DFT results

single gas-phase pair of neutral Xe and Ir atoms, lowest-lying state found, taken as positive with the positive pole at Ir by scalar-relativistic r2SCAN => dipole moment μ at an interatomic distance of 0.9 Å 4.44 D, dipole moment μ at an interatomic distance of 1 Å -1.36 D, dipole moment μ at an interatomic distance of 1.1 Å -1.93 D, dipole moment μ at an interatomic distance of 1.2 Å -0.95 D, dipole moment μ at an interatomic distance of 1.3 Å -0.27 D, dipole moment μ at an interatomic distance of 1.4 Å 0.08 D
clean RuAl(110) with adsorbed ClF₃, coverage 1.00 per nm², reacted: split into Cl (on Al and Ru), F (on Al and Ru) and 2 × F (on Al), 3 Cl-F bonds opened by r2SCAN+rVV10 => non-local dispersion part of the adsorption energy -0.33 eV
(CH₃)₃CN on O-precovered Mo(110) (9.1 O/nm²), supercell area of 1.75 nm² by RPBE//rev-vdW-DF2 (remark: the same calculation in rev-vdW-DF2 missed its lab check on clean surfaces) => ΔE_form with CH₄, NH₃ and H₂ gases as the energy reference 3.11 eV
InGaZnO₄ quenched into the amorphous state at 270 K ps⁻¹, O atom (neighbours Zn at 1.97 Å (which has 4 O), Zn at 1.97 Å (4 O), Zn at 2.05 Å (4 O), In at 2.20 Å (6 O)), defect-free, melt-quenched sample 4, broadened by 1 eV, energy scale aligned to the experimental peak of ZnO by r2SCAN with a full core hole (remark: not checked against measurements; a learned potential made the glass) => O K-edge absorption cross section at the 1st of 3 peaks 1.13 Mb, peak absorption cross section at the oxygen K edge (2nd peak out of 3) 0.40 Mb, σ_abs at the 3rd of 3 O K-edge peaks 0.45 Mb
3C-SiC (space group F-43m) doped with 1.5×10²¹ cm⁻³ P occupying 3.12% of the Si sites, periodic dopants in the neutral charge state, lattice vectors of the r2SCAN-relaxed undoped host by r²SCAN (remark: not checked against measurements) => Δ_SOC(E_F − E_C) for the undoped host with rigid bands at the same electron concentration n 0.000 eV
bare Ge(100) in the p(2×2) buckled-dimer reconstruction, surface Ge atom (bonded to 3 Ge; level with the surface's top heavy atom; one of 4 alike) by r2SCAN ΔSCF on r2SCAN+rVV10 geometries (remark: a 3p hole stands in for the 3d one) => Ge 3d5/2 ionization potential (IP, relative to vacuum, aligned to one experimental line) 33.29 eV, Ge 3d5/2 core-level shift with respect to the substrate line -0.51 eV, initial-state contribution to the Ge 3d5/2 core-level shift relative to the substrate peak -0.52 eV, final-state term of ΔE_B(Ge 3d5/2) relative to the substrate peak 0.01 eV
amorphous HfO2 and amorphous SiO2 between TiN(001) electrodes with 1.7 more O per nm², O atom (bonded to 2 Hf at 1.91 to 1.97 Å with an angle of 135°; 4.7 Å into the amorphous HfO2 from the electrode's outer plane) in a stack by LAK ΔSCF on r2SCAN geometries (remark: atoms' shifts narrowly missed their lab check; one small model of the interface; the shift's zero is unsure by a few tenths of an eV) => O 1s core-level shift with respect to the mean binding energy in a-HfO₂ 3–5.5 Å from the metal -0.41 eV
Fe on W's site beside an adatom of H in free-standing monolayer 2H-WSe2 by r2SCAN+rVV10 + SOC (remark: the same atoms are lower as another defect; such values missed their lab check) => trap level E_t − E_v (−1/−2) 2.04 eV, trap depth E_c − E_t (−1/−2) -0.63 eV, charge-state transition energy E(-1/-2) on the absolute vacuum scale -3.05 eV
MeCHO adsorbed on hydroxylated monoclinic ZrO2(-111), with 4.5 bridging OH per nm², associative (non-dissociative) adsorption at 0.75 nm⁻² by HSE06-D3//r2SCAN+rVV10 (remark: not checked against measurements; a bond of the surface opens) => ΔE_ads (negative means binding) -1.41 eV
TiO₂ in the rutile structure, (101) film strained 25% of the way to the lattice of WO2, space group P21/c, the ideal rutile cell's axes by LDA (remark: not checked against measurements; its symmetry isn't settled; undoped rutile TiO2 comes out much too soft) => ionic polarization P_ion (nominal charges) 0.0 μC/cm2
In-Ga-Zn oxide (amorphous, 4:2:3 metal atomic ratio), 16 Ga atoms, quenched, defect-free, sample ID 4 by r²SCAN (remark: such values missed their lab check; a learned potential made the glass) => absolute gallium-71 quadrupolar coupling C_Q averaged over all gallium atoms 17.7 MHz, mean absolute ⁷¹Ga C_Q of the 11 GaO4 sites 20.0 MHz, mean absolute ⁷¹Ga C_Q of the 5 GaO5 sites 12.6 MHz
hexagonal wurtzite Al₀.₇₅Y₀.₂₅N(0001) slab between the Nb-terminated (111) surfaces of two NbN electrodes shorted together, monodomain ordered-alloy ferroelectric (zigzag minority-cation chains) 8 cation layers thick, B1 NbN constrained to its in-plane lattice, abrupt interfaces by PBEsol on r2SCAN+rVV10 geometries (remark: the same calculation in r2SCAN+rVV10 missed its lab check; the electrode is strained by up to 7.4%; an electrode reconstructed; includes any change in the interface's bonding) => switching-induced shift of the electron injection barrier (P away from minus toward the electrode) -0.27 eV